Compound	Space group	System	Theory	Remark	Result
a-SiO2 (4.1 OH/nm²)	-	band of the bend of OH bonded to Si (mixed with the Si-O stretch of OH bonded to Si; motion of the slab's own bonds; the lower in wavenumber of 2 such; 5 modes per cell) at the reacting site before the step O-H* + HfCl4 → O-HfCl3* + HCl, 1.5 nm² cell	PBEsol	not checked against measurements; one small patch, and a learned potential made the glass; rough, from few k-points	infrared intensity (per cell, summed over both in-plane directions) 1400 km/mol
Ni-segregated Cu(111)/3C-SiC(-1-1-1) coincidence interface, C-terminated	-	substituting for Cu 0.9 Å from the interface plane, one solute atom per 0.72 nm², matched at 13:9 surface cells, rotated by 13.9°, SiC strained by -1.4% and -1.4%	r²SCAN	not checked against measurements; an idealized interface, with no sites tried inside the SiC	segregation energy from a substitutional site in bulk Cu (negative if bound) 0.03 eV
NbOI2-type phase of monolayer NbOI2	-	at +4% strain along the metal-oxygen chain axis with the other axis held, uniform polarization reversal at fixed lattice, at the transition state	r2SCAN+rVV10	not checked against measurements	shortest Nb-O distance (Nb with 6 neighbors) 1.78 Å; longest Nb-O distance (Nb with 6 neighbors) 2.27 Å; shortest Nb-I distance (Nb with 6 neighbors) 2.78 Å; longest Nb-I distance (Nb with 6 neighbors) 2.89 Å
amorphous mixed oxide of indium, gallium and zinc in the atomic proportions 1:1:2	-	O atom (bonded to 2 Ga and 1 Zn; to 1 Ga and 2 Zn without the defect; 2.66 Å from the defect) at an O vacancy with one H 4.3 Å away (charge -1; as H on metal; the missing O was bonded to 2 In and 2 Zn; the metals nearest to the vacant site are In at 1.7 Å, Zn at 1.9 Å, Zn at 2.0 Å, Zn at 2.6 Å and Zn at 3.3 Å)	r²SCAN	such values missed their lab check; a learned potential made the glass; it may ionize in a larger cell; metals trap two of the electrons, and in HSE06 such forms are almost never as stable as charge +1; includes a lasting rearrangement of the glass; the sign means little, as η is near 1	quadrupole coupling C_Q of ¹⁷O 4.42 MHz; field-gradient asymmetry η 0.92
Ru2Al3	I4/mmm	dissolved V, rich limits set by the pure elements or spontaneous vacancies, ignoring other compounds	RPBE on r2SCAN geometries	the same calculation in r2SCAN missed its lab check; this route is in doubt	equilibrium activation energy of diffusion by Ru vacancies, from its most stable site (Ru-rich) 7.24 eV; equilibrium activation energy of diffusion by Ru vacancies, from its most stable site (Al-rich) 3.47 eV
clean (111) surface of iridium	-	surface Ir atom (bonded to 9 Ir, and to I of the adsorbate; level with the adsorbate-free surface's top heavy atom; one of 5 alike) beside intact adsorbed TiI4, coverage 0.98 per nm²	r2SCAN ΔSCF on r2SCAN+rVV10 geometries	its lab check passed, but had no case like this; partly dissociated, with a bond stretched by over 18%; at best metastable, as a reacted form is lower	core-level Ir 4f7/2 binding energy (from the Fermi level, calibrated to one measured line) 60.47 eV; core-level Ir 4f7/2 binding-energy shift (relative to the substrate's own line) -0.34 eV; initial-state part of the Ir 4f7/2 shift (relative to the substrate's own line) -0.39 eV; final-state (screening) part of the Ir 4f7/2 shift (relative to the substrate's own line) 0.05 eV
zinc-blende BP	F-43m	interstitial Au	r2SCAN with HSE06 band edges	a lower state may be missing; such peaks were too low in GaN	emission peak if radiative (hole capture at charge 0) 1.07 eV
InN (P63mc) with C on 2.78% of the In sites (8.9×10²⁰ cm⁻³)	-	periodic array of neutral dopants, at the undoped r2SCAN lattice, site symmetry m, no spin-orbit coupling	TASK on r2SCAN geometries	not checked against measurements	Fermi level above the conduction band edge (undoped host with as many electrons in jellium) 1.546 eV
aqueous-phase HF2⁻ attack cleaving the Ge–N linkage of the GeF3-NH2 cluster representing an oxidized germanium nitride surface	-	3 further explicit waters, etchant at 1 mol/L, associative path	LC-ωPBE-D3(BJ)/SMD//B3LYP-D4	this method missed its lab check	Gibbs energy of the reactant complex relative to the separated reactants (25 °C) 30.7 kJ/mol; Gibbs energy of the first intermediate relative to the separated reactants (adduct, 25 °C) -9.9 kJ/mol; Gibbs energy of the second transition state relative to the separated reactants (2 H transfers, 25 °C) -9.5 kJ/mol; Gibbs energy of the second intermediate relative to the separated reactants (adduct, 25 °C) -21.1 kJ/mol; Gibbs energy of the third transition state relative to the separated reactants (3 H transfers, 25 °C) -20.8 kJ/mol; Gibbs energy of the third intermediate relative to the separated reactants (adduct, 25 °C) -47.5 kJ/mol
hydroxylated rutile-SnO2(110) carrying 4.7 terminal OH nm⁻² and 4.7 bridging OH nm⁻²	-	reaction O-H* + Si2Cl6 → O-Si(SiCl3)Cl2* + HCl (first ligand exchange; SiCl3 = trichlorosilyl), 1.29 nm² cell	ωB97M-V//r2SCAN+rVV10	not checked against measurements; sensitive to the slab's thickness	adsorption energy before reaction (negative if bound) -0.57 eV; reaction energy (from the separated reactants to the separated products) -0.70 eV; reaction energy (from the separated reactants to the separated products, at the best site found) -0.78 eV; reaction energy (from the separated reactants to the adsorbed products, before desorption) -0.87 eV; desorption energy of the gaseous product 0.17 eV
gaseous GeMe2(NH2)	-	name: amidodimethylgermanium	binary-encounter-Bethe (BEB) theory on Hartree-Fock orbitals with an ωB97M-V threshold	this method missed its lab check	peak total electron-impact ionization cross section 12.1 Å²
adsorbate-free Pt(111)	-	reaction Me* → CH2* + H* (ligand's decomposition on a metal; following CH4 → Me* + H), 1.07 nm² cell	r2SCAN+rVV10	its electronic state is in doubt	C-H distance at the transition state (a bond that the reaction breaks) 1.53 Å; lower bound on the transition state's imaginary frequency 752 cm-1
cubic Si	Fd-3m, No. 227	Be on an interstitial site at the Shockley partial with a 30° angle between Burgers vector and dislocation line, Burgers vector 1/6⟨112⟩, line along ⟨110⟩, glide plane (111), core structure: glide set, with its core atoms paired along the line, one defect per 15.4 Å of line	HSE06 on r2SCAN geometries	the same calculation in r2SCAN missed its lab check	binding energy to the dislocation (positive if they attract, Fermi level at mid-gap, charge 0 at the core and +1 in the bulk) 0.97 eV; binding energy to the dislocation (positive if they attract, charge +2) 0.48 eV; binding energy to the dislocation (positive if they attract, charge +1) 0.57 eV; binding energy to the dislocation (positive if they attract, charge 0) 1.28 eV
loss of one N atom from adsorbed N2O to the Rh(111) surface, leaving NO* and N*, at a CH2CHCH2 precoverage of 3.0 per nm²	-	1.01 nm² cell	RPBE//rev-vdW-DF2	not checked against measurements	reaction energy (each species adsorbed separately) -1.56 eV
amorphous GaZnO_x (Ga/Zn = 1/2)	-	O atom (bonded to 1 Ga and 2 Zn; 2.67 Å from the defect) at an O vacancy (charge +2; the missing O was bonded to 1 Ga and 2 Zn; nearest metals Zn at 2.3 Å, Zn at 2.6 Å, Ga at 2.9 Å, Zn at 3.1 Å and Zn at 3.1 Å)	r²SCAN	not checked against measurements; a learned potential made the glass; without the cell's charged background, about 0.2 eV higher per unit of positive charge; with the core hole its sign may differ	initial-state O 1s binding-energy shift (relative to its element's mean in the defect-free film) -0.48 eV; initial-state O 1s binding-energy shift (relative to the same atom without the defect) 0.19 eV
NO adsorbed on GaN(0001), with OH on three in four of the top Ga atoms and H2O on the rest	-	coverage 0.95 per nm², intact	rev-vdW-DF2//r2SCAN+rVV10	not checked against measurements; the slab has an unscreened polarization field; the surface is metastable, as it has a lower form	adsorption energy (negative if bound) -0.22 eV
ZrSiO4	I41/amd	P on Si's site next to Y on Zr's site, charge +1, spin 1/2, about Cs symmetry, nucleus: Y with 8 O at 2.20 to 2.50 Å, part of the defect, 2.5 Å from the atom with the most spin	r2SCAN on HSE06 geometries	the isotropic part lacks core polarization	isotropic ⁸⁹Y hyperfine coupling a 2.23 MHz; axial ⁸⁹Y hyperfine coupling b (A∥ = a + 2b) 0.07 MHz
monoclinic P21/c ZrO2 co-doped with Ba (3.12%) and Ta (6.25%) on the cation sublattice	-	stress-free, one quasi-random Zr29Ta2BaO64 cell	r2SCAN+rVV10	not checked against measurements	energy relative to the polar Pca21 phase -27.2 meV per formula unit
cubic AlAs	F-43m, No. 216	in biaxial tension in (100), equal strains in the plane, free along its normal	r²SCAN	not checked against measurements	ideal biaxial strength (first peak of the true stress) 14.7 GPa; engineering biaxial strain at the peak stress 22 %; ratio of the ideal strength to the biaxial modulus 0.123
clean (110) surface of tungsten	-	Co atom (bonded to 7 C, and to W of the surface) of intact adsorbed CoCp(CO)2, coverage 0.88 per nm²	r2SCAN on r2SCAN+rVV10 geometries	at best metastable, as a reacted form is lower	Bader charge of Co (ground state) 0.45 e; Bader charge of Co (with the core hole, counting its charge) 0.36 e; adsorbate's gain of Bader electrons with the core hole (which overstates the charge transfer) 1.00
otherwise H-passivated (110) surface of Ge	-	band of the antisymmetric B-H stretch of BH2 bonded to two Ge (one mode per cell) at the reacting site after the step B2H6(g) → BH3* + BH3(g) (at two bonded surface atoms (bare Ge and bare Ge)), 1.4 nm² cell	PBEsol	not checked against measurements; the product may have lower forms	infrared intensity (per cell, field normal to the surface) 1.8 km/mol
alpha-quartz GeO2	P3121	F on O's site next to Si on Ge's site, charge +1, C1 symmetry, local vibrational mode: the 2nd highest of 9	r²SCAN	its lab check passed, but had no case like this; may lie within the host's longitudinal optical band	isotope shift of the harmonic wavenumber (³⁰Si in place of ²⁸Si at the defect's Si) -7.8 cm-1
reaction Al(N(CH3)2)(iPr-amd)* → Al(iPr-amd)* + N(CH3)2* on Al/Cu-terminated θ-CuAl2(101)	-	iPr-amd: N,N'-diisopropylacetamidinate	r2SCAN+rVV10//rev-vdW-DF2	this method puts whole depositions too far uphill	reaction energy (each species adsorbed separately) 0.53 eV
cubic OsAl	Pm-3m, No. 221	freestanding 0.57-nm-diameter nanowire oriented along the [111] direction, 10 atoms per repeat, as Al5Os5	RPBE on rescaled r2SCAN geometries	this method missed its lab check on elements' work functions; partly reconstructed from the ideal cut	work function 4.44 eV